{"compound": "the gas-phase reaction ZnMe2 + HF → ZnMeF + CH4", "method": "transition-state theory on r2SCAN-D4//PBE0-D3(BJ)", "remark": "not checked against measurements; the barrier from the reactants' complex may be much higher", "log10 of the pseudo-first-order rate constant in s⁻¹ at 100 Pa of co-reactant and 200 °C": 1.6, "log10 of the pseudo-first-order rate constant in s⁻¹ at 100 Pa of co-reactant and 300 °C": 2.0, "log10 of the pseudo-first-order rate constant in s⁻¹ at 100 Pa of co-reactant and 400 °C": 2.3}
{"compound": "gas-phase reaction ScCp3 + NH3 → ScCp2(NH2) + CpH", "method": "transition-state theory on ωB97M(2)//PBE0-D3(BJ)", "remark": "not checked against measurements; the barrier from the reactants' complex may be much higher", "log10 of the pseudo-first-order rate constant in s⁻¹ at 100 Pa of co-reactant and 200 °C": -1.1, "log10 of the pseudo-first-order rate constant in s⁻¹ at 100 Pa of co-reactant and 300 °C": -0.5, "log10 of the pseudo-first-order rate constant in s⁻¹ at 100 Pa of co-reactant and 400 °C": 0.0}
{"compound": "gas-phase reaction SeEt2 + H2O → SeEt(OH) + C2H6", "method": "transition-state theory on r2SCAN-D4//PBE0-D3(BJ)", "remark": "not checked against measurements; the barrier from the reactants' complex may be much higher", "log10 of the pseudo-first-order rate constant in s⁻¹ at 100 Pa of co-reactant and 200 °C": -32.5, "log10 of the pseudo-first-order rate constant in s⁻¹ at 100 Pa of co-reactant and 300 °C": -26.2, "log10 of the pseudo-first-order rate constant in s⁻¹ at 100 Pa of co-reactant and 400 °C": -21.8}
{"compound": "gas-phase reaction In(NEt2)3 + H2S → In(NEt2)2(SH) + HNEt2", "method": "transition-state theory on r2SCAN-D4//ωB97M-V", "remark": "not checked against measurements; the reactants first form a complex; the barrier from the reactants' complex may be much higher", "log10 of the pseudo-first-order rate constant in s⁻¹ at 100 Pa of co-reactant and 200 °C": 5.0, "log10 of the pseudo-first-order rate constant in s⁻¹ at 100 Pa of co-reactant and 300 °C": 4.3, "log10 of the pseudo-first-order rate constant in s⁻¹ at 100 Pa of co-reactant and 400 °C": 3.9}
{"compound": "the gas-phase reaction Ga(dmap)3 + H2O → Ga(OH)(dmap)2 + Hdmap", "system": "dmap: 1-dimethylamino-2-propoxo", "method": "transition-state theory on ωB97M-V//PBE0-D3(BJ)", "remark": "not checked against measurements; the barrier from the reactants' complex may be much higher", "log10 of the pseudo-first-order rate constant in s⁻¹ at 100 Pa of co-reactant and 200 °C": -0.5, "log10 of the pseudo-first-order rate constant in s⁻¹ at 100 Pa of co-reactant and 300 °C": -0.2, "log10 of the pseudo-first-order rate constant in s⁻¹ at 100 Pa of co-reactant and 400 °C": 0.1}
{"compound": "gas-phase reaction SiPh(OMe)3 + H2O → Si(OH)(OMe)3 + C6H6", "method": "transition-state theory on CCSD(T)//PBE0-D3(BJ)", "remark": "not checked against measurements; the barrier from the reactants' complex may be much higher", "log10 of the pseudo-first-order rate constant in s⁻¹ at 100 Pa of co-reactant and 200 °C": -16.2, "log10 of the pseudo-first-order rate constant in s⁻¹ at 100 Pa of co-reactant and 300 °C": -13.1, "log10 of the pseudo-first-order rate constant in s⁻¹ at 100 Pa of co-reactant and 400 °C": -10.8}
{"compound": "gas-phase reaction Te(OiPr)2 + NH3 → Te(NH2)(OiPr) + iPrOH", "method": "transition-state theory on r2SCAN-D4//PBE0-D3(BJ)", "remark": "not checked against measurements; the barrier from the reactants' complex may be much higher", "log10 of the pseudo-first-order rate constant in s⁻¹ at 100 Pa of co-reactant and 200 °C": -5.3, "log10 of the pseudo-first-order rate constant in s⁻¹ at 100 Pa of co-reactant and 300 °C": -4.0, "log10 of the pseudo-first-order rate constant in s⁻¹ at 100 Pa of co-reactant and 400 °C": -3.1}
{"compound": "gas-phase reaction ZrCp2Cl2 + H2O → ZrCp2Cl(OH) + HCl", "method": "transition-state theory on ωB97M-V//PBE0-D3(BJ)", "remark": "not checked against measurements; the saddle lies below the separated products; the barrier from the reactants' complex may be much higher", "log10 of the pseudo-first-order rate constant in s⁻¹ at 100 Pa of co-reactant and 200 °C": -0.8, "log10 of the pseudo-first-order rate constant in s⁻¹ at 100 Pa of co-reactant and 300 °C": -0.3, "log10 of the pseudo-first-order rate constant in s⁻¹ at 100 Pa of co-reactant and 400 °C": 0.0}
{"compound": "gas-phase reaction Pt(MeCp)Me3 + NH3 → Pt(MeCp)Me2(NH2) + CH4", "method": "transition-state theory on r2SCAN-D4//PBE0-D3(BJ)", "remark": "not checked against measurements; the barrier from the reactants' complex may be much higher", "log10 of the pseudo-first-order rate constant in s⁻¹ at 100 Pa of co-reactant and 200 °C": -16.6, "log10 of the pseudo-first-order rate constant in s⁻¹ at 100 Pa of co-reactant and 300 °C": -13.3, "log10 of the pseudo-first-order rate constant in s⁻¹ at 100 Pa of co-reactant and 400 °C": -10.9}
{"compound": "gas-phase reaction TiCp2Cl2 + SiH4 → TiCp2HCl + SiH3Cl", "method": "transition-state theory on PBE0-D3(BJ)", "remark": "not checked against measurements", "log10 of the pseudo-first-order rate constant in s⁻¹ at 100 Pa of co-reactant and 200 °C": -9.5, "log10 of the pseudo-first-order rate constant in s⁻¹ at 100 Pa of co-reactant and 300 °C": -7.4, "log10 of the pseudo-first-order rate constant in s⁻¹ at 100 Pa of co-reactant and 400 °C": -5.9}
{"compound": "gas-phase reaction SiBr4 + HF → SiFBr3 + HBr", "method": "transition-state theory on ωB97M-V//PBE0-D3(BJ)", "remark": "not checked against measurements; the barrier from the reactants' complex may be much higher", "log10 of the pseudo-first-order rate constant in s⁻¹ at 100 Pa of co-reactant and 200 °C": -10.0, "log10 of the pseudo-first-order rate constant in s⁻¹ at 100 Pa of co-reactant and 300 °C": -7.6, "log10 of the pseudo-first-order rate constant in s⁻¹ at 100 Pa of co-reactant and 400 °C": -5.9}
{"compound": "gas-phase reaction TiCp(OMe)3 + HF → TiF(OMe)3 + CpH", "method": "transition-state theory on PBE0-D3(BJ)", "remark": "not checked against measurements; the barrier from the reactants' complex may be much higher", "log10 of the pseudo-first-order rate constant in s⁻¹ at 100 Pa of co-reactant and 200 °C": -2.4, "log10 of the pseudo-first-order rate constant in s⁻¹ at 100 Pa of co-reactant and 300 °C": -1.5, "log10 of the pseudo-first-order rate constant in s⁻¹ at 100 Pa of co-reactant and 400 °C": -0.9}
{"compound": "gas-phase reaction AlH3(NEtMe2) + NH3 → AlH2(NH2)(NEtMe2) + H2", "method": "transition-state theory on PBE0-D3(BJ)", "remark": "not checked against measurements; the barrier from the reactants' complex may be much higher", "log10 of the pseudo-first-order rate constant in s⁻¹ at 100 Pa of co-reactant and 200 °C": -4.8, "log10 of the pseudo-first-order rate constant in s⁻¹ at 100 Pa of co-reactant and 300 °C": -3.5, "log10 of the pseudo-first-order rate constant in s⁻¹ at 100 Pa of co-reactant and 400 °C": -2.6}
{"compound": "gas-phase reaction Ga(tBu)3 + NH3 → Ga(tBu)2(NH2) + isobutane", "method": "transition-state theory on ωB97M-V//PBE0-D3(BJ)", "remark": "not checked against measurements; the barrier from the reactants' complex may be much higher", "log10 of the pseudo-first-order rate constant in s⁻¹ at 100 Pa of co-reactant and 200 °C": -5.0, "log10 of the pseudo-first-order rate constant in s⁻¹ at 100 Pa of co-reactant and 300 °C": -3.7, "log10 of the pseudo-first-order rate constant in s⁻¹ at 100 Pa of co-reactant and 400 °C": -2.8}
{"compound": "gas-phase reaction Hf(OEt)4 + H2S → Hf(OEt)3(SH) + EtOH", "method": "transition-state theory on ωB97M(2)//PBE0-D3(BJ)", "remark": "not checked against measurements; the saddle lies below the separated products; the barrier from the reactants' complex may be much higher", "log10 of the pseudo-first-order rate constant in s⁻¹ at 100 Pa of co-reactant and 200 °C": -0.5, "log10 of the pseudo-first-order rate constant in s⁻¹ at 100 Pa of co-reactant and 300 °C": -0.2, "log10 of the pseudo-first-order rate constant in s⁻¹ at 100 Pa of co-reactant and 400 °C": 0.0}
{"compound": "gas-phase reaction AsH2(tBu) + HF → AsH(tBu)F + H2", "method": "transition-state theory on CCSD(T)//PBE0-D3(BJ)", "remark": "not checked against measurements; the barrier from the reactants' complex may be much higher", "log10 of the pseudo-first-order rate constant in s⁻¹ at 100 Pa of co-reactant and 200 °C": -21.2, "log10 of the pseudo-first-order rate constant in s⁻¹ at 100 Pa of co-reactant and 300 °C": -17.0, "log10 of the pseudo-first-order rate constant in s⁻¹ at 100 Pa of co-reactant and 400 °C": -14.0}
{"compound": "gas-phase reaction MoCl4(thf)2 + H2 → MoHCl3(thf)2 + HCl", "system": "thf: tetrahydrofuran", "method": "transition-state theory on ωB97M-V//PBE0-D3(BJ)", "remark": "not checked against measurements; oxidative addition wasn't searched", "log10 of the pseudo-first-order rate constant in s⁻¹ at 100 Pa of co-reactant and 200 °C": -10.2, "log10 of the pseudo-first-order rate constant in s⁻¹ at 100 Pa of co-reactant and 300 °C": -7.7, "log10 of the pseudo-first-order rate constant in s⁻¹ at 100 Pa of co-reactant and 400 °C": -5.9}
{"compound": "the gas-phase reaction Sb(OtBu)3 + NH3 → Sb(NH2)(OtBu)2 + tBuOH", "method": "transition-state theory on ωB97M(2)//PBE0-D3(BJ)", "remark": "not checked against measurements; the barrier from the reactants' complex may be much higher", "log10 of the pseudo-first-order rate constant in s⁻¹ at 100 Pa of co-reactant and 200 °C": -4.8, "log10 of the pseudo-first-order rate constant in s⁻¹ at 100 Pa of co-reactant and 300 °C": -3.6, "log10 of the pseudo-first-order rate constant in s⁻¹ at 100 Pa of co-reactant and 400 °C": -2.7}
{"compound": "gas-phase reaction Al(Me-amd)3 + H2O → Al(OH)(Me-amd)2 + HMe-amd", "system": "Me-amd: N,N'-dimethylacetamidinato", "method": "transition-state theory on PBE0-D3(BJ)", "remark": "not checked against measurements; the saddle lies below the separated products; the reactants first form a complex; the barrier from the reactants' complex may be much higher", "log10 of the pseudo-first-order rate constant in s⁻¹ at 100 Pa of co-reactant and 200 °C": 3.2, "log10 of the pseudo-first-order rate constant in s⁻¹ at 100 Pa of co-reactant and 300 °C": 2.7, "log10 of the pseudo-first-order rate constant in s⁻¹ at 100 Pa of co-reactant and 400 °C": 2.5}
{"compound": "the gas-phase reaction Te(NEt2)2 + H2O → Te(NEt2)(OH) + HNEt2", "method": "transition-state theory on CCSD(T)//PBE0-D3(BJ)", "remark": "not checked against measurements; the barrier from the reactants' complex may be much higher", "log10 of the pseudo-first-order rate constant in s⁻¹ at 100 Pa of co-reactant and 200 °C": -2.3, "log10 of the pseudo-first-order rate constant in s⁻¹ at 100 Pa of co-reactant and 300 °C": -1.5, "log10 of the pseudo-first-order rate constant in s⁻¹ at 100 Pa of co-reactant and 400 °C": -1.0}
{"compound": "gas-phase reaction Ta(NtBu)(NEtMe)3 + HF → Ta(NtBu)F(NEtMe)2 + HNEtMe", "method": "transition-state theory on ωB97M-V//PBE0-D3(BJ)", "remark": "not checked against measurements; the reactants first form a complex; the barrier from the reactants' complex may be much higher", "log10 of the pseudo-first-order rate constant in s⁻¹ at 100 Pa of co-reactant and 200 °C": 5.5, "log10 of the pseudo-first-order rate constant in s⁻¹ at 100 Pa of co-reactant and 300 °C": 4.9, "log10 of the pseudo-first-order rate constant in s⁻¹ at 100 Pa of co-reactant and 400 °C": 4.5}
{"compound": "the gas-phase reaction SiEt4 + HF → SiEt3F + C2H6", "method": "transition-state theory on r2SCAN-D4//PBE0-D3(BJ)", "remark": "not checked against measurements; the barrier from the reactants' complex may be much higher", "log10 of the pseudo-first-order rate constant in s⁻¹ at 100 Pa of co-reactant and 200 °C": -11.4, "log10 of the pseudo-first-order rate constant in s⁻¹ at 100 Pa of co-reactant and 300 °C": -8.9, "log10 of the pseudo-first-order rate constant in s⁻¹ at 100 Pa of co-reactant and 400 °C": -7.1}
{"compound": "gas-phase reaction ZnH2 + NH3 → ZnH(NH2) + H2", "method": "transition-state theory on r2SCAN-D4//PBE0-D3(BJ)", "remark": "not checked against measurements; the barrier from the reactants' complex may be much higher", "log10 of the pseudo-first-order rate constant in s⁻¹ at 100 Pa of co-reactant and 200 °C": -5.1, "log10 of the pseudo-first-order rate constant in s⁻¹ at 100 Pa of co-reactant and 300 °C": -3.4, "log10 of the pseudo-first-order rate constant in s⁻¹ at 100 Pa of co-reactant and 400 °C": -2.2}
{"compound": "the gas-phase reaction Si(NEt2)4 + H2O → Si(NEt2)3(OH) + HNEt2", "method": "transition-state theory on PBE0-D3(BJ)", "remark": "not checked against measurements; the barrier from the reactants' complex may be much higher", "log10 of the pseudo-first-order rate constant in s⁻¹ at 100 Pa of co-reactant and 200 °C": -11.0, "log10 of the pseudo-first-order rate constant in s⁻¹ at 100 Pa of co-reactant and 300 °C": -8.7, "log10 of the pseudo-first-order rate constant in s⁻¹ at 100 Pa of co-reactant and 400 °C": -7.2}